DFT results

Calculations on Sr₅Nb₄O₁₅ (P-3m1, No. 164) (gap: own, wavelength: 450, height: 90) with MPB, on r2SCAN with the gap of HSE06 yield a least pitch of two waveguides at 450 nm of 679 nm.

Calculations on 1:2 ordered perovskite barium magnesium tantalate with MPB, on r2SCAN with the gap of HSE06 yield a least pitch of two waveguides at 450 nm of 755 nm.

With MPB, on r2SCAN with the gap of HSE06, we obtain for double perovskite barium yttrium tantalate (Fm-3m, No. 225) a least pitch of two waveguides at 450 nm of 787 nm.

With MPB, on r2SCAN with the gap of HSE06, we obtain for Ba3MgNb2O9 (P-3m1) a least pitch of two waveguides at 450 nm of 689 nm.

With MPB, on r2SCAN with the gap of HSE06, we obtain for hexagonal perovskite Ba₅Ta₄O₁₅ a least pitch of two waveguides at 450 nm of 715 nm.